Calculated properties

orthorhombic Li2PtO2 [Immm, No. 71] (without spin polarization) was studied in r2SCAN meta-GGA, where its ρ equals 7.66 g/cm3 and its cohesive energy equals 4.37 eV/atom.